Task: estimate the r2SCAN result for TaLaC2 (C2/m, #12).
Answer: net magnetic moment μ 0.00 Bohr magnetons per atom

Task: estimate the r2SCAN+rVV10 result for half-Heusler LuPdSb (F-43m).
Answer: net magnetic moment μ 0.00 Bohr magnetons per atom

Q: What does rev-vdW-DF2 give for Al2TeSe (P3m1, #156)?
A: The net magnetic moment μ is 0.00 Bohr magnetons per atom.

Task: estimate the r2SCAN result for Ga3PdAc (Cmcm, #63).
Answer: net magnetic moment μ 0.00 Bohr magnetons per atom